{"compound": "Bi₂Sr₄O", "space_group": "I4mm", "system": "Zn in an interstitial position", "method": "r2SCAN+rVV10, against HSE06's band edges", "defect's donor level, below the conduction-band bottom [eV]": 0.57, "defect's deepest level, from the nearer band edge [eV]": 0.66}
{"compound": "HgAg₂SiTe₄", "space_group": "I4̄2m", "system": "Cu in an interstitial position", "method": "a hydrogen-like model (on r2SCAN's band mass)", "remark": "a hydrogen-like estimate", "defect's donor level, below the conduction-band bottom [eV]": 0.00, "defect's deepest level, from the nearer band edge [eV]": 0.00}
{"compound": "ordered Sb₂Se₂.₂₅S₀.₇₅", "space_group": "P1̄", "system": "Ni on the Sb site", "method": "r2SCAN+rVV10, against HSE06's band edges", "defect's donor level, below the conduction-band bottom [eV]": 1.39, "defect's acceptor level, above the valence-band top [eV]": 0.39, "defect's deepest level, from the nearer band edge [eV]": 0.39, "peak of the defect's emission [eV]": 0.67, "defect's classical barrier to capture [eV]": 0.27}
{"compound": "Zn4Te3Se", "space_group": "P-43m", "system": "interstitial Na", "method": "a hydrogen-like model (on r2SCAN+rVV10's band mass)", "remark": "a hydrogen-like estimate", "defect's donor level, below the conduction-band bottom [eV]": 0.02, "defect's deepest level, from the nearer band edge [eV]": 0.02}